According to r2SCAN, CuWO3F2 in Cc has a volume of 12.7 Å³ per atom.
According to PBEsol, rhombohedral bismuth scandate (BiScO3) in R3c has a rise of pressure for each kelvin at fixed volume and 300 K by PBEsol of 2.32 MPa/K.
According to r2SCAN+rVV10, hexagonal thallium bismuth selenide (TlBiSe2) in P6_3/mmc has a calculated band gap of 0.54 eV.
According to r2SCAN, Li5MgZnN3 in R3m has a net moment of 0.00 μB per atom.
According to HSE06, orthorhombic Ag2Rb2SiTe4 in Ccce has a calculated least direct gap of 1.88 eV.
According to HSEsol, tetragonal Ag4CaSnTe4 in P4mm has a volume of 25.6 Å³ per atom.
According to rev-vdW-DF2, tetragonal gold(I) chloride (AuCl) in I4_1/amd has a net moment of 0.00 μB per atom.
According to RPBE against the same mixture, Ti6Nb7Mo3Cu2 in P4mm (compare: mixture) has an energy in RPBE above the mixture of its competing phases of 41 meV per atom.
At the r2SCAN level, tetragonal CrO6Rh2 in P4_2/mnm shows an energy of formation of -1.37 eV per atom.
At the r2SCAN level, ZrNbAl in P63/mmc shows a net moment of 0.00 μB per atom.
According to PBE, PrRu2Zn2B in P4/mmm has an energy of formation of -0.35 eV per atom.
According to PBE, NaCl-type lanthanum monotelluride has a calculated band gap of 0.00 eV. Experiment gives LaTe (Fm-3m) a band gap of 0 eV (NaCl type, a metal, no gap).
At the PBE level, Hf5Au4Al in P4/n shows a net moment of 0.00 μB per atom.
According to HSE06, trigonal BeBr3Li3Te in P3m1 has a calculated least direct gap of 3.97 eV.
According to G0W0 from r2SCAN (without spin-orbit coupling, for such light atoms), triclinic BNaO8S2 in P1 has a calculated least direct gap by G0W0 with spin-orbit coupling of 10.42 eV and a calculated excess of the least direct gap over the band gap by G0W0 with spin-orbit coupling of 0.21 eV.
According to PBE, orthorhombic Li6Sb in Immm has an energy of formation of -0.22 eV per atom.
According to r2SCAN+rVV10, trigonal ClFO3Si2 in P3 (remark: without LO-TO splitting) has a top optical phonon of 1153 cm⁻¹.
According to r2SCAN, orthorhombic B2CoTi3 in Amm2 has an energy of formation of -0.69 eV per atom.
At the HSE06 level, hexagonal CrCsF4 in P-62m shows a narrowing of the HSE06 gap on aligning the spins of 0.74 eV and a HSE06 gap with parallel spins of 4.33 eV.
According to r2SCAN, tetragonal Be4MoNi5 in P4/mmm has a net moment of 0.00 μB per atom.
At the an optimally tuned hybrid with spin-orbit coupling level, orthorhombic I3SrTl in Pnma shows a calculated band gap of 4.55 eV.
At the r2SCAN level, hexagonal C2MoTi in P6_3/mmc (no spin) shows a shear modulus of 220 GPa and a Young's modulus of 535 GPa.
According to r2SCAN, CoCl2 in P42/nmc has a density of 2.93 g/cm³ and a cohesive energy of 3.43 eV/atom. Experiment gives CoCl2 (R-3m) a density of 3.37 g/cm³ (298 K) and a cohesive energy of 3.47 eV per atom.
According to PET-OMat, orthorhombic Ge4Rh4U3 in Immm (temperature: 1600) has a difference between the largest and the smallest expansion along the cell's axes, from 300 K to 1600 K, in dynamics under a universal potential of 12.4 10⁻⁶/K.
At the PBE level, orthorhombic PdRh2Si in Pnma shows an energy of formation of -0.51 eV per atom.
According to PBE, tetragonal barium fluoride (BaF2) in P4/nmm (compare: structure) has a band gap in PBE of 6.51 eV. In experiments on BaF2 (Fm-3m), the band gap is 10.6 eV.
According to r2SCAN+D4, NH4PCl4 in C2/m has a density of 1.56 g/cm³.
At the PBE level, monoclinic Cs2GdI6K in P2_1/c shows a calculated least direct gap of 1.65 eV.
At the r2SCAN+U level, Ba2TiMoO6 in I4/mmm shows a density of 6.47 g/cm³ and an energy above competing phases of 6 meV/atom.
At the PBE level, NiScTaO5 in Cmc21 shows a net moment of 0.00 μB per atom.
At the r2SCAN level, monoclinic Ge4Ir3Ta in Pm (no spin) shows a bulk modulus of 183 GPa.
At the PBE level, TiAl3-type Pd3V shows an energy of formation of -0.26 eV per atom.